Q: What does r2SCAN+rVV10 with HSE06 band edges give for 1L-Mo0.25W0.75Se2/1L-MoSeS?
A: The CBO (Mo0.25W0.75Se2 − MoSeS) is 0.731 eV.

Task: estimate the r2SCAN+rVV10 with HSE06 band edges result for 1L-Mo0.75W0.25Te2/1L-WS2.
Answer: CBO (Mo0.75W0.25Te2 − WS2) 0.129 eV

Task: estimate the r2SCAN+rVV10 with HSE06 band edges result for 1L-YOI/1L-Mo0.5W0.5Te2.
Answer: CBO (YOI − Mo0.5W0.5Te2) 1.19 eV

Task: estimate the r2SCAN+rVV10 with HSE06 band edges result for GeI2 on MoSe2.
Answer: CBO (GeI2 − MoSe2) 0.225 eV

Q: What does r2SCAN+rVV10 with HSE06 band edges give for 1L-SrFI/1L-MoTe2?
A: The CBO (SrFI − MoTe2) is 1.88 eV.

Task: estimate the r2SCAN+rVV10 with HSE06 band edges result for 1L-ZrSe2/1L-InSe.
Answer: CBO (ZrSe2 − InSe) -0.827 eV

Task: estimate the r2SCAN+rVV10 with HSE06 band edges result for 1L-BiClTe/1L-SnSe2.
Answer: CBO (BiClTe − SnSe2) 0.549 eV

Task: estimate the r2SCAN+rVV10 with HSE06 band edges result for 1L-LaOBr/1L-ZrS3.
Answer: CBO (LaOBr − ZrS3) 2.25 eV